Computed values

DFT (PBE) predicts that Sn2Si4C3Ge3 (P3m1) (remark: doubtful: it includes the strain energy of another functional's geometry) has a heat of formation of 0.4 eV atom⁻¹.
DFT (PBEsol) predicts that InAgO (No. 67) (remark: doubtful: it includes the strain energy of another functional's geometry) has a heat of formation of -0.3 eV atom⁻¹.
SevenNet-0 (machine-learned potential) gives TaVCN (No. 156) a heat of formation of -0.6 eV atom⁻¹.
DFT (r2SCAN) gives Ru4Rh2CoNiAl8 (Cmmm) (remark: doubtful: it includes the strain energy of another functional's geometry) a heat of formation of -0.8 eV atom⁻¹.
DFT (r2SCAN) gives TaWCo (No. 156) (remark: doubtful: it includes the strain energy of another functional's geometry) a heat of formation of 0.4 eV atom⁻¹.
DFT (PBEsol) predicts that RbO (No. 194) has a heat of formation of -1.0 eV atom⁻¹. Experimentally, Rb2O2 (Immm) has a formation enthalpy of -472 kJ/mol (298 K).
PET-OMat-S (machine-learned potential) gives K₃BaSe₂Cl (No. 123) a heat of formation of -1.6 eV atom⁻¹.
DFT (r2SCAN) gives SnGe₆Si (No. 156) a heat of formation of 0.1 eV atom⁻¹.
DFT (r2SCAN) gives CrSn₂ (No. 181) (remark: not the ground state; doubtful: it includes the strain energy of another functional's geometry) a heat of formation of 0.3 eV atom⁻¹.
DFT (PBEsol) predicts that SmScIr₄ (No. 216) has a heat of formation of -0.6 eV atom⁻¹.
DFT (r2SCAN) predicts that LaPtSn (No. 216) has a heat of formation of -1.0 eV atom⁻¹.
DFT (PBE) gives MoMn6Co (P-6m2) (remark: doubtful: it includes the strain energy of another functional's geometry) a heat of formation of 0.1 eV atom⁻¹.